Simulation summary

ωB97X-D3(BJ) run on the gas-phase protolysis NiCp(NO) + N2H4 → Ni(NH2NH)(NO) + CpH finished: H–N interatomic distance for the bond undergoing reaction in the second reactant = 1.02 Å, Mayer bond order of the reacting H-N bond in the second reactant = 0.99
ωB97X-D3(BJ) run on transition state of the gas-phase protolysis V(N(CH3)2)4 + HCOOH → V(N(CH3)2)3(HCOO) + HN(CH3)2, on the doublet potential energy surface finished: r_H–N (forming bond) = 1.48 Å, Mayer bond order of the forming H-N bond = 0.24